With AMSET (on r2SCAN's bands), we obtain for TiZn16Ge15As8P24 [P1] (wavelength: 850, thickness: 1000, diameter: 30, bias: 2, gap: own, bands: semilocal) an electron drift mobility in the photodiode of 59.7 cm2/V·s and a μ$_p$ in the photodiode of 300.5 cm2/V·s.

Calculations on Mg$_7$O$_{32}$PbZn$_{24}$ [P1] (wavelength: 470, thickness: 1000, diameter: 30, bias: 2, gap: own, bands: semilocal) with AMSET (on r2SCAN's bands) yield an electron drift mobility in the photodiode of 64.5 cm2/V·s and a μ$_p$ in the photodiode of 1.4 cm2/V·s.